According to PBEsol, Ni6FeHf (P4/mmm) (+1% [001] uniaxial strain) has a volume of 11.6 Å³/atom. According to PBEsol, Al2Ta5Ti (P-4m2) has a volume of 16.9 Å³/atom. According to rev-vdW-DF2, Ge2Mg2SeTe3 (P3m1) has a volume of 32.1 Å³/atom. At the PBEsol level, Ir4Co3 (I4/mmm) shows a volume of 12.6 Å³/atom. According to PBEsol, Ag2BaSiSe2Te2 (Fmm2) (+3% [001] uniaxial strain) has a volume of 28.3 Å³/atom. According to N12, Bi3PdRh4La2 (P-4m2) has a volume of 21.7 Å³/atom. According to PET-OMat-S (machine-learned potential), Ga5In2P6Sb (R3m) has a volume of 23.6 Å³/atom. At the PBEsol level, MnGe (P2_13) (+1% isotropic strain within the (111) plane) shows a volume of 13.0 Å³/atom. According to LDA, Ta2Na2Se3S (P3m1) (+2% isotropic strain within the (0001) plane) has a volume of 19.1 Å³/atom. According to LDA+SOC, InPt5Pd2 (I4/mmm) has a volume of 15.0 Å³/atom. According to Stillinger-Weber (force field), Zn3Hg3Se4Te2 (P3m1) (+2% isotropic strain within the (0001) plane) has a volume of 27.6 Å³/atom. At the SevenNet-0 (machine-learned potential) level, MoHf4Si3 (I4/mcm) (+1.6% isotropic strain within the (110) plane) shows a volume of 17.6 Å³/atom.